| Formula | Space group | Case | Method | Remark | Result |
|---|---|---|---|---|---|
| zinc-blende BP | F-43m | Mn on B's site | G0W0@r2SCAN + r2SCAN relaxation energies | less sure for a partly filled d or f shell; a charge may not be stable; not converged with the cell's size; not checked against measurements | acceptor ionization energy (0/-) 2.02 eV |
| baddeleyite-type HfO2 | - | hydrogen interstitial complexed with sulfur on the oxygen site (H_i–S_O), charge 0, spin 1/2, on the O site with 3 Hf at a mean 2.08 Å, about C1 symmetry, nucleus: O with 3 Hf at 2.05 to 2.11 Å and 1 H at 2.31 Å, 2.31 Å from the atom with the most spin | r2SCAN on HSE06 geometries | this charge is never the stable one | ¹⁷O quadrupolar coupling constant CQ -0.77 MHz; atomic spin population (Voronoi partitioning) 0.019 electrons |
| initially unpassivated aluminum (100) surface with iodine adsorbed to an areal density of 9.4 atoms/nm² | - | 1.27 nm² cell | r2SCAN+rVV10 | a rebuilt layer, which a real surface needn't reach | ⟨q_Bader⟩ before modification, surface Al sites taking up 1 added I 0.00 e; pre-modification average Al–Al back-bond distance (bonds that remain unbroken) at surface Al sites that bind 1 added I 2.844 Å; ⟨d(Al–Al)⟩ of the intact back bonds after modification for surface Al bonded to 1 of the added I atoms 2.793 Å |
| a-InGaZnO (In:Ga:Zn = 1:1:2) | - | O atom (neighbours Ga at 1.82 Å (which has 4 O), Ga at 1.86 Å (3 O), Zn at 1.97 Å (4 O); 3.42 Å from the defect) at an O vacancy with one H 2.2 Å away (charge 0; as H on metal; the missing O was bonded to 2 Ga and 1 Zn; the metals nearest to the vacant site are Ga at 1.9 Å, Zn at 2.5 Å, Ga at 2.7 Å, Zn at 3.1 Å and Zn at 3.2 Å) | LAK on r2SCAN geometries | a learned potential made the glass; this form is never the stable one in HSE06 | site-projected s spin magnetisation (PAW sphere) 0.008 electrons; p-electron spin moment of the atom within its PAW sphere 0.065 electrons |
| the gas-phase ligand exchange MoO2Cl2 + GeH4 → MoH(O)2Cl + GeH3Cl | - | - | transition-state theory with Eckart tunneling on PBE0-D3(BJ)//ωB97X-D3(BJ) | not checked against measurements | decadic logarithm of the reaction rate constant in cm³ per molecule per second at 100 °C in the high-pressure limit -29.6; decadic logarithm of the reaction rate constant in cm³ per molecule per second at 200 °C in the high-pressure limit -26.1; decadic logarithm of the reaction rate constant in cm³ per molecule per second at 300 °C in the high-pressure limit -23.8; decadic logarithm of the reaction rate constant in cm³ per molecule per second at 400 °C in the high-pressure limit -22.2 |
| monoclinic ZrO2 | P21/c | silicon on the zirconium site complexed with chlorine on the oxygen site (Si_Zr–Cl_O), charge 0, spin 1/2, on the O site with 3 Zr at a mean 2.09 Å, about C1 symmetry, nucleus: Zr with 6 O at 2.11 to 2.30 Å and 1 Cl at 2.54 Å, with the most spin | DD-PBE0 on HSE06 geometries | hardly checked against measurements for such a metal; this charge is never the stable one; much of the isotropic part may be the PAW potential's error; the isotropic part is numerically unsure by about 3 MHz; the orbital term is left out, and may be large; the isotropic part lacks core polarization | a_iso(⁹¹Zr) 58.4 MHz |
| gaseous NbH5 | - | name: niobium pentahydride | binary-encounter-Bethe (BEB) theory on G0W0 levels//ωB97X-D3(BJ) | not checked against measurements | maximum total electron ionization cross section σ_max 7.97 Å²; electron energy at which the ionization cross section peaks 62 eV |
| pristine (110) facet of GaP | - | reaction P2(g) → P2* (adsorption of a growth species), 1.25 nm² cell | r2SCAN+rVV10 | its k-points omit Γ, so the gap may be too wide | slab HOMO level before adsorption, relative to the vacuum level -5.79 eV; LUS of the slab before adsorption vs. E_vac -3.92 eV; highest occupied level of the slab with the molecule adsorbed, relative to vacuum -5.91 eV; LUMO of the slab with the adsorbed molecule vs. vacuum -4.31 eV |
| a-InGaZnO (In:Ga:Zn = 2:1:3) | - | O atom (bonded to 1 In, 1 Ga and 1 Zn; 2.93 Å from the defect) at an O vacancy holding two H (charge 0; as two H on metals; the missing O was bonded to 2 In and 2 Zn; nearest metals In at 2.2 Å, In at 2.2 Å, Zn at 2.4 Å, Zn at 3.1 Å and Zn at 3.1 Å) | HSE06 on r2SCAN geometries | such values missed their lab check; a learned potential made the glass | ¹⁷O quadrupolar coupling constant C_Q 5.19 MHz |
| N1 Ti1 | Fm-3m | ordered alloy formed by replacing 1 out of every 8 Ti atoms with Nb, neutral Ti7NbN8 cell of symmetry Fm-3m, in tension along [100], other stresses relaxed | r2SCAN | - | transverse strain along [010] at 13.6% tensile strain -1.9 %; transverse strain along [010] at 15% tensile strain -2.2 %; transverse strain along [010] at 17.5% tensile strain -2.5 % |
| Ag | Fm-3m | Ti impurity | optB86b-vdW on r2SCAN geometries | the same calculation in r2SCAN missed its lab check on differences between solutes | equilibrium activation energy for diffusion by the vacancy mechanism, relative to its most stable site 1.83 eV |
| reaction Co(acac)2* → Co(acac)* + acac* on Si-terminated CoSi2(111) precovered with 2.7 acac per nm² | - | 1.49 nm² cell, acac: acetylacetonate | RPBE//rev-vdW-DF2 | the barrier may be far too high, as the path may not begin at the reactant's lowest pose; the layer rearranges into a higher form than its reference, and a lower one may exist; the search may have missed a lower arrangement of the layer | transition-state energy referenced to the vapor-phase reactant 4.24 eV |
| the product complex of the gas-phase reaction Ru(cyclo[CHCHCHCHN])(EtCp) + Si(OH)3(Si(OH)3) → Ru(Si(OH)3)(EtCp) + Si(OH)3(cyclo[NCHCHCHCH]) | - | singlet; second reactant: a molecular model of an oxygen vacancy, which is an Si-Si bond; surface modeled: silica | r2SCAN-D4//ωB97X-D3(BJ) | not checked against measurements | ΔH(298 K) relative to separated reactants -98.3 kJ/mol |
| a-InGaZnO (In:Ga:Zn = 1:3:6) | - | O atom (neighbours Zn at 1.88 Å (which has 3 O), Ga at 1.94 Å (4 O), Zn at 2.04 Å (4 O), Zn at 2.22 Å (4 O); 2.75 Å from the defect) at an O vacancy (charge +2; the missing O was bonded to 4 Zn; nearest metals Zn at 2.1 Å, Zn at 2.6 Å, Zn at 2.8 Å, Zn at 2.9 Å and Ga at 3.5 Å) | LAK ΔSCF on r2SCAN geometries | not checked against measurements; a learned potential made the glass; without the cell's charged background, about 0.2 eV higher per unit of positive charge | ΔBE(O 1s) relative to the O mean in the defect-free film 0.90 eV |
| clean (001) surface of anatase TiO2 | - | etch step *TiCl3 + HCl(g) → *TiCl3-Cl + H (on 1 Cl) (HCl splitting its H-Cl bond; once the site has reacted with 3 HCl), 1.28 nm² cell | HSE06-D3(BJ)//r2SCAN+rVV10 | not checked against measurements; the surface is metastable, as it has a lower form | reactant adsorption energy before reaction (negative means binding) -0.54 eV |
| low-density a-InGaZnO4 (ρ = 5.24 g/cm³) | - | Ga atom (with a share of the trapped electrons; neighbours O at 1.86, 1.88 and 1.89 Å; nearest metal Zn at 2.59 Å; 1.56 Å from the defect) at an O vacancy with one H 2.4 Å away (charge -1; as H on metal; the missing O was bonded to 1 Ga and 2 Zn; the metals nearest to the vacant site are Zn at 1.5 Å, Ga at 1.6 Å, Zn at 1.6 Å, Zn at 3.5 Å and Ga at 3.6 Å) | HSE06 ΔSCF on r2SCAN geometries | not checked against measurements; a learned potential made the glass; metals trap two of the electrons, and in HSE06 such forms are almost never as stable as charge +1; without the cell's charged background, about 0.2 eV higher per unit of positive charge | ΔBE(Ga 2p) relative to the Ga mean in the defect-free film -0.99 eV |
| amorphous gallium zinc oxide with an atomic Ga:Zn ratio of 5:1 | - | Ga atom (bonded to 4 O; 3.36 Å from the defect) at interstitial H (charge +1; as a hydroxyl; nearest metals Ga at 2.4 Å, Ga at 2.4 Å, Ga at 2.5 Å, Ga at 2.9 Å and Zn at 3.1 Å) | r2SCAN | not checked against measurements; a learned potential made the glass; without the cell's charged background, about 0.2 eV higher per unit of positive charge; with the core hole its sign may differ | initial-state contribution to the Ga 1s binding energy shift from the average over Ga atoms in the defect-free film 0.57 eV; defect-induced initial-state shift in the Ga 1s binding energy of the same atom 0.09 eV |
| Si(100)-(2×1), with one H on each dimer atom | - | band of the Ir-Si stretch of Si bonded to Ir and three Si (mixed with the motion of the slab's own bonds; one mode per cell) at the reacting site after the step Si-H* + Ir(acac)3 → Si-Ir(acac)2* + Hacac, 1.2 nm² cell | PBEsol | not checked against measurements; the product may have lower forms; less sure, as it couples to atoms that were held | infrared band strength per cell for out-of-plane polarisation 19 km/mol |
| mercury-doped GaAs (F-43m) with a dopant concentration of 3.4×10²⁰ atoms/cm³ (1.56% of the gallium replaced) | - | periodic array of neutral dopants, at the undoped r2SCAN lattice, no spin-orbit coupling | LAK on r2SCAN geometries | not checked against measurements | L-valley energy relative to the conduction band minimum in the undoped host 0.271 eV; doping-induced shift of the L valley relative to the conduction band edge 0.007 eV |
| TiB2 | P6/mmm | V migration by the interstitial mechanism | PBEsol on r2SCAN geometries | not checked against measurements | migration energy in the (001) plane 0.83 eV; 3D migration barrier 2.50 eV |
| amorphous In-Ga-Zn oxide (In:Ga:Zn = 10:1:1) | - | In atom (bonded to 6 O; 3.83 Å from the defect) at interstitial H (charge -1; as H on metal; nearest metals In at 1.7 Å, Zn at 2.2 Å, Ga at 3.0 Å, In at 3.1 Å and In at 3.5 Å) | HSE06 on r2SCAN geometries | such values missed their lab check, which had only other elements; a learned potential made the glass; usually not the lowest form at this charge; includes a lasting rearrangement of the glass | ¹¹⁵In nuclear quadrupole coupling constant (C_Q) 259 MHz |
| Si2 Ti1 | P6222 | C40 structure, in shear on (0001) along [01-10], other stresses relaxed | r2SCAN | - | strain normal to the shear plane at 21% shear strain -0.7 %; strain normal to the shear plane at 23.5% shear strain -0.7 %; strain normal to the shear plane at 24.5% shear strain -0.6 %; strain normal to the shear plane at 25.4% shear strain -0.7 %; strain normal to the shear plane at 26.2% shear strain -0.7 %; strain normal to the shear plane at 28% shear strain -0.7 % |
| Co | P63/mmc | free-standing (0001) slab, 3.96 nm thick,, 20 atomic layers, 300 K, current along [11-20] | PBEsol | not checked against measurements | width-normalized ballistic conductance at ΔEF = -0.2 eV 54.4 G₀/nm; width-normalized ballistic conductance at ΔEF = -0.1 eV 55.5 G₀/nm; width-normalized ballistic conductance at ΔEF = +0.1 eV 59.1 G₀/nm; width-normalized ballistic conductance at ΔEF = +0.2 eV 61.8 G₀/nm |
| AlBr3 adsorbed on Al-terminated D023-ZrAl3(110) | - | - | RPBE//rev-vdW-DF2 | the same calculation in rev-vdW-DF2 missed its lab check | chemisorption or physisorption energy (negative if bound) -1.45 eV; formation energy E_f with respect to solid aluminum and gaseous HBr and H2 -4.36 eV |
| surface reaction SiI2OH_ads → SiIOH_ads + I_ads on tetragonal MoSi2(110) terminated by both Mo and Si atoms | - | - | r2SCAN+rVV10//rev-vdW-DF2 | not checked against measurements | energy of reaction with all species adsorbed separately 0.08 eV |
| clean In2O3(111) slab with the bixbyite structure | - | ligand transfer O* + POCl3 → O-POCl2* + Cl*, which hands Cl to a top In atom (originally bonded to 5 O), 1.78 nm² cell | transition-state theory on rev-vdW-DF2//r2SCAN+rVV10 | not checked against measurements; the ligand ends on another atom | log10 r (r in s⁻¹ per free site) from the gas phase at 1 Torr, 350 °C 4.2; log10 of the rate constant of crossing the barrier in s⁻¹ from the start of the path, 150 °C 8.2; log10 of the rate constant of crossing the barrier in s⁻¹ from the start of the path, 250 °C 9.0; log10 of the rate constant of crossing the barrier in s⁻¹ from the start of the path, 350 °C 9.5 |
| a-InGaZnO (In:Ga:Zn = 3:2:1) | - | O atom (neighbours Ga at 1.82 Å (which has 4 O), In at 2.11 Å (6 O), In at 2.22 Å (6 O)), defect-free, quenched sample 7 | HSE06 ΔSCF on r2SCAN geometries | not checked against measurements; a learned potential made the glass | ΔBE(O 1s) relative to the O mean in the defect-free film 0.12 eV |
| vitreous GeSe2 | - | reaction Ge-Se + H2 → Ge-H + H-Se of one molecule with one Ge-Se bond, at one 2.56 Å bond picked for a low transition state, with the attacked Ge bonded to 2 Se, and the leaving Se to 2 Ge at an angle of 111° to the bond | r2SCAN+rVV10 | a learned potential made the glass; other bonds change too; the highest of 2 saddles; rough, as the saddle's unstable mode wasn't resolved; a higher saddle may lie on the way | transition-state ΔZPE with respect to the free molecule and the bare glass 0.09 eV |
| 4H-SiC | P63mc | hydrogen interstitial complexed with a carbon vacancy (H_i–V_C), on the quasi-cubic site of C, net spin 1 μB at charge 0 and 0 μB at charge -1 | DD-r2SCAN | - | ΔQ in the one-dimensional configuration coordinate diagram (0/-1) 1.29 amu^½ Å; largest atom displacement on changing charge state, 0/-1 0.13 Å |
| Mg1 O1 | Fm-3m | vanadium on the magnesium site, in its lowest form at each charge | HSE06 | the supercell may bias an open shell's anisotropy; not checked against measurements | formation energy sensitivity to equibiaxial tensile strain in the (001) plane for the defect with charge 0, ∂E_form/∂ε -25 meV/%; strain derivative of the defect formation energy under uniaxial tension along [110], charge state 0 -12 meV/% |
| initially unpassivated rhodium (100) surface with chlorine adsorbed to an areal density of 13.9 atoms/nm² | - | removal of one surface atom as RhCl(g), 1.15 nm² cell | r2SCAN+rVV10 | not checked against measurements; a rebuilt layer, which a real surface needn't reach; an upper bound; r2SCAN+rVV10's magnetism here may be an artefact | E_rem, lowest value among the sites found, any ligands sourced from the surface 4.45 eV |
| amorphous In-Zn oxide (In:Zn = 1:3) | - | O atom (bonded to 1 In and 3 Zn; 3.10 Å from the defect) at two interstitial H from a split H2 (charge 0; as one H on metal and a hydroxyl; the metals nearest to either H are Zn at 1.6 Å, Zn at 1.7 Å, Zn at 2.5 Å, Zn at 2.5 Å and In at 2.7 Å) | r2SCAN | not checked against measurements; a learned potential made the glass; includes a lasting rearrangement of the glass; with the core hole its sign may differ | initial-state contribution to the O 1s binding energy shift from the average over O atoms in the defect-free film 0.09 eV; defect-induced initial-state shift in the O 1s binding energy of the same atom 0.07 eV |